First-principles data

Fe4 Ni1 Pd2 Pt2(100) (space group #12), 5.4 Å thin film by DFT-HSE06 (remark: doubtful: it includes the strain energy of another functional's geometry) → surface energy 1.82 J/m2
Cu4 Pt1 Rh1(110) (space group #123), 5.7 Å thin film by DFT-r2SCAN → surface energy 1.97 J/m2
Zr4GeSi (space group P4/mcc), neutral H interstitial, 24-atom cell, from the pure elements by DFT-PBEsol → formation energy -1.08 eV
Ge1 Si7 Sn4 (space group #1) by DFT-PBEsol → density of states within about 0.4 eV of the Fermi level 0.109 states/eV per atom